Calculated properties

Within r2SCAN ΔSCF on r2SCAN+rVV10 geometries, a surface Si atom (bonded to 3 Si, and to Mo of the adsorbate; 0.2 Å below the adsorbate-free surface's top heavy atom; one of 2 alike) beside reacted MoCl5 (split into Cl3Mo (on Si) and 2 × Cl (on Si)) on clean Si(100)-p(2×2) surface with asymmetric dimers (coverage 0.85 per nm²) (remark: its lab check passed, but had no case like this; other products may be lower) is found to have a core-level Si 2p3/2 binding energy (from the vacuum level of the adsorbate-free surface, calibrated to one measured line) of 103.94 eV, a core-level Si 2p3/2 binding-energy shift (relative to the substrate's own line) of -0.30 eV, an initial-state part of the Si 2p3/2 shift (relative to the substrate's own line) of -0.13 eV and a final-state (screening) part of the Si 2p3/2 shift (relative to the substrate's own line) of -0.17 eV.
Within PBEsol ΔSCF on r2SCAN+rVV10 geometries, a Si atom (bonded to 3 C and N; Si-C 1.85 to 1.89 Å, Si-N 1.89 Å) of intact adsorbed SiMe3(NHSiMe3) on pristine (0001) facet of β-phase Si3N4 (coverage 0.67 per nm²) (remark: its lab check passed, but had no case like this; the surface is metastable, as it has a lower form; at best metastable, as a reacted form is lower) is found to have a core-level Si 2p3/2 binding energy (from the vacuum level of the adsorbate-free surface, calibrated to one measured line) of 107.23 eV and a core-level Si 2p3/2 binding-energy shift (relative to the substrate's own line) of 0.51 eV.